DFT results

At the r2SCAN+rVV10 level, Ti_2/m-HfO₂(1̄11) (clean surface) (remark: this method missed its lab check; reactions weren't searched for, so a lower one may exist) shows an energy of the surface-bond-breaking configuration relative to the lowest-energy intact configuration of -0.61 eV.